MgBaS2 (No. 59)
functional: PBEsol
CBM effective mass: 0.49 mₑ

Pd2Ta (No. 71), cadmium-on-tantalum substitution, on 1 of 9 sublattice sites
functional: r²SCAN
ΔE_sub: 0.95 eV

Ba2FeNbO6 (P4/mmm), neutral Fe vacancy, 40-atom cell
functional: PBEsol+DMFT
remark: not the ground state
max. long-lived d moment (PM state): 4.002 μB
highest instantaneous on-site magnetic moment of the d electrons: 4.122 μB

SrN6 (Fddd), Si substituting for N (3-fold site), 1 in 36
functional: HSE06
remark: doubtful: the cell isn't fully relaxed
calculated widest band gap in the vicinity of the Fermi level: 1.641 eV
calculated ε(lowest unoccupied) − ε(highest occupied): 1.641 eV
total magnetic moment per cell: 1 μB
highest spin moment of any atom: 0.215 μB

SnNb4Se8 (No. 216)
functional: r²SCAN
length of lattice vector a: 10.66 angstrom
ρ: 6.160 g/cm^3
average nearest-neighbour interatomic distance: 2.560 angstrom
minimum interatomic distance: 2.538 angstrom

In2Pd8La (No. 2), (010) surface plane, 12.3 Å thick
functional: PBEsol
electronic DOS in a window of about ±0.2 eV centered on the Fermi energy: 0.433 states/eV per atom

Sn3S5Se (No. 8)
functional: LDA
remark: doubtful
CBM effective mass: 0.43 mₑ

ZrIn2I6 (No. 148), ultrathin sheet, 2 monolayers
functional: LDA
E_vac − E_CBM: 4.30 eV

Ti2PSe2 (No. 166)
functional: LDA
electronic DOS in a window of about ±0.2 eV centered on the Fermi energy: 0.425 states/eV per atom

Hg2CdSSe2 (No. 36)
functional: PET-OMAD-S (machine-learned potential)
mean atomic volume: 27.4 A^3/atom

alpha-Bi2SeO5, neutral selenium vacancy defect, supercell size: 32 atoms, reference: pure elements
functional: r2SCAN+D3(BJ)
defect formation energy: 6.48 eV

NbHf5N6 (No. 155)
functional: mTASK
electronic DOS in a window of about ±0.4 eV centered on the Fermi energy: 0.247 states/eV per atom

Sn (elemental tin), (110)-cut slab, ~8 Å thick, outermost Sn replaced by Bi
functional: PBEsol
average nearest-neighbour interatomic distance: 3.029 angstrom
vertical height h between the lowest and highest atoms: 7.465 angstrom
distance from a substituted site to the nearest host atom in the film: 3.034 angstrom

Sn4Ir4Ti4Li3Na (No. 215)
functional: PBEsol
enthalpy of formation: -0.61 eV atom⁻¹

LaPSe (No. 62), neutral lanthanum vacancy defect, supercell size: 24 atoms, reference: pure elements
functional: HSE06
remark: doubtful: it includes the strain energy of another functional's geometry
defect formation energy: 7.90 eV

Cu3In2 (P-3m1), (0001) surface, 21.5 Å film
functional: HSE06
calculated electronic band gap: 0.00 eV

Mo2C (molybdenum hemicarbide) (No. 58)
functional: r2SCAN+D3(BJ)-ATM
electronic DOS in a window of about ±0.2 eV centered on the Fermi energy: 0.541 states/eV per atom

Zr2Ir3Ni3 (Pmmm), Cu substituting for Ni (next to 6 Ir, 2 Ni and 4 Zr), 1 in 12
functional: PET-OMat-S (machine-learned potential)
ΔE_sub: 0.25 eV

OsCsNO3 (No. 62), (010) surface plane, 7.3 Å thick
functional: HSE06
calculated electronic band gap: 4.57 eV

Ni4Zr3Si4 (No. 71)
functional: PBEsol
enthalpy of formation: -0.97 eV atom⁻¹

Ag6Pd2Pt (No. 12)
functional: PET-OMat-S (machine-learned potential)
lowest optical phonon frequency at Γ (imaginary shown as negative): 61.30 cm^-1

YSc5N6 (P4/mmm)
functional: r²SCAN
length of lattice vector a: 3.243 angstrom
lattice constant c: 13.68 angstrom

AlGaB2P4 (No. 8), neutral boron vacancy defect (site 1 of 2), 32-atom supercell
functional: r2SCAN+D3(BJ)
remark: doubtful
total magnetic moment per cell: 0.475 μB
highest spin moment of any atom: 0.228 μB

Ga4NP2As (No. 8), tellurium-on-phosphorus substitution (site 2 of 4), on 1 of 12 sublattice sites
functional: PBEsol
calculated ε(lowest unoccupied) − ε(highest occupied): 0.000 eV

Sn4Zr2S5ClSe6 (No. 8), distant dopant pair
functional: LDA
energy of the pair relative to the two isolated defects: 0.194 eV

MgPbS2 (C2/m), (100) surface, 22.5 Å film
functional: PBEsol
E_vac − E_CBM: 3.20 eV

Sc2InAlN4 (P4mm), (110) surface, 11.1 Å film
functional: HISS
calculated minimum direct band gap: 2.530 eV

Sn2Mg6Sr (No. 123)
functional: optB88-vdW
electronic DOS in a window of about ±0.4 eV centered on the Fermi energy: 0.376 states/eV per atom

VNi5In (P4/mmm), Zn substituting for Ni (10-fold site), 1 in 20
functional: r²SCAN
length of lattice vector a: 3.499 angstrom
lattice constant c: 7.487 angstrom
average distance from the impurity site to the 10 nearest atoms: 2.559 angstrom
change in cell volume per atom: 1.146 %

HfTa2Pt2S10 (P-1)
functional: HSE12
electronic DOS in a window of about ±0.4 eV centered on the Fermi energy: 0.217 states/eV per atom

CaSb2F12, neutral F vacancy (site 5 of 6) in a sheet, 30-atom cell
functional: HISS
calculated widest band gap in the vicinity of the Fermi level: 3.323 eV
calculated ε(lowest unoccupied) − ε(highest occupied): 2.894 eV
total magnetic moment per cell: 1 μB
highest spin moment of any atom: 0.172 μB

GaZr2 (No. 194), neutral zirconium vacancy defect (14-fold site), 36-atom supercell
functional: HSE06
electronic DOS in a window of about ±0.4 eV centered on the Fermi energy: 0.673 states/eV per atom